Calculated properties

With DFT (r2SCAN), we obtain for CdCa₄O₅ (C2/m, #12) a density of 4.269 g/cm³, a mean distance to the nearest neighbour of 2.380 Å, a lattice constant a of 11.21 Å, a lattice constant b of 3.394 Å, a lattice constant c of 8.278 Å and a β of the conventional cell of 119.4 °.
With MACE-MPA-0 (machine-learned potential), we obtain for Ti₃VRh₄ (I4/mmm, #139) a bulk modulus of 188 GPa.